First-principles data

* Co4ZnGa3(11-20) surface in R-3m, #166, 6.0 Å thick film: HSE (remark: doubtful: the cells may be in different spin or electronic states, so their differences needn't come from the stated change) E_vac − E_F 4.30 eV
* V7Ge(100) surface in I4/mmm, #139, 10.5 Å thick film: r2SCAN+SOC (remark: doubtful: it includes the strain energy of another functional's geometry) surface energy γ 2.53 J/m²